Y2Nb2CSi2 (space group No. 12) / OFR2 / average DOS within approximately ±0.2 eV of the Fermi level 0.638 states/eV per atom
Zr5TiGa2C2 (space group No. 38) / DFT (r2SCAN) / average DOS within approximately ±0.2 eV of the Fermi level 0.666 states/eV per atom / modulus of rigidity (Hill average) 93.04 GPa / Hill-averaged Young's modulus 228.6 GPa / Poisson's ratio (Hill) 0.229 / longitudinal acoustic velocity (polycrystalline average) 6.416 km/s / polycrystalline transverse sound velocity 3.806 km/s